[DFT (r2SCAN)] Pb2MnOsO8 (Cmmm, #65): net magnetic moment = 0.0 μB/atom
[DFT (r2SCAN)] La2ScPd3Ge4 (P-4m2): absorption of a small sphere in water (400 to 700 nm) = 18 μm²/μm³, absorption of a small sphere in water (700 to 1350 nm) = 6.7 μm²/μm³
[DFT (r2SCAN)] FeRh4Ge2 (R-3m, #166): states at the Fermi level per eV per atom of its element (Fe 3d) = 0.43, states at the Fermi level per eV per atom of its element (Rh 4d) = 0.31, states at the Fermi level per eV per atom of its element (Ge 4s) = 0.022, states at the Fermi level per eV per atom of its element (Ge 4p) = 0.11
[r²SCAN+rVV10] RbAuTe (P6_3/mmc, #194): colour CIELAB (L*) = 55, colour CIELAB (a*) = 1, colour CIELAB (b*) = -4, colour CIELAB (C*) = 4